DFT results

crystal & space group & case & theory & remark & average DOS within approximately ±0.2 eV of the Fermi level [states/eV per atom] \\
\hline
Ca5Au4Mg & P4/mmm & -2.4% uniaxial strain along [001] & r2SCAN+D3(BJ) & doubtful & 0.645 \\